When Ni substituting for B in LiBSiO4 (I-4) (1 in 5) is calculated with r²SCAN, the calculated maximum gap around the Fermi energy is 4.073 eV and the calculated gap between the highest occupied and lowest unoccupied levels is 1.741 eV.
We ran SevenNet-0 (machine-learned potential) on neutral oxygen in an interstitial position in epsilon-TaN (P-62m, no. 189) (supercell size: 36 atoms, chemical potential limit: N-rich) and found that its E_f is -2.14 eV.
When the (110) facet of tetragonal ZrHfN2 (P4/mmm, no. 123) (t_film = 11.4 Å) is calculated with WC, the near-Fermi-level density of states (DOS, window half-width ≈ 0.2 eV) is 0.322 states/eV per atom.
We ran PBE on Si substituting for P in NaSnP (Cmc21) (under +1% of biaxial strain in the (10-10) plane (on the ordered crystal's own axes), 1 in 8) and found that its a-axis lattice constant is 3.971 angstrom, its lattice constant b is 6.881 angstrom, its c-axis lattice parameter is 11.86 angstrom, its average nearest-neighbor distance at the 6-coordinate dopant site is 2.834 angstrom and its relative variation of the volume per atom is 1.396 %.